Crystal; Case; Theory; Remark; ⁷¹Ga quadrupole coupling constant (C_Q) [MHz]
a-InGaZnO4 cooled at a rate of 3 × 10¹² K/s; Ga atom (bonded to 4 O at 1.79 to 1.89 Å), defect-free, quenched sample 4; LAK on r2SCAN geometries; "such values missed their lab check; a learned potential made the glass"; -14.8